Calculated properties

When a neutral cobalt antisite on the silver site (next to 4 Ag, 4 Co and 4 Ir) in tetragonal IrCo$_3$Ag$_3$Cu (P$\bar{4}$m2) (32-atom cell) is calculated with GGA-PBEsol, the density of states within about 0.4 eV of the Fermi level is 1.082 states/eV per atom, the spin polarisation near the Fermi level is -63.35 %, the net spin moment of the cell is 26.22 μB and the largest spin moment on one atom is 1.839 μB. When an iron-on-titanium substitution in cubic Ti$_3$NbN$_4$ (Pm$\bar{3}$m) (1 in 12) is calculated with HISS (remark: doubtful: the cells may be in different spin or electronic states, so their differences needn't come from the stated change), the density of states within about 0.4 eV of the Fermi level is 0.239 states/eV per atom. We ran GGA-PBEsol on Mg3ScRu2Ir2Zn4 (Cm) and found that its density of states within about 0.4 eV of the Fermi level is 0.525 states/eV per atom and its energy of mixing from Mg2RuIrZn2 and Sc2RuIrZn2 in the Amm2 structure is -25.85 meV/atom. We ran HSE on hexagonal CaPtAs (P$\bar{6}$m2) (remark: doubtful) and found that its density of states within about 0.4 eV of the Fermi level is 0.323 states/eV per atom.